First-principles data

Zr3GeSi2N8 in Pm, monoclinic; DFT-PBE; mean interatomic distance between zirconium and its 4 nearest neighbouring atoms 2.057 Å
ZrSi2N4 in Pm, monoclinic; DFT-PBE; mean interatomic distance between zirconium and its 4 nearest neighbouring atoms 2.028 Å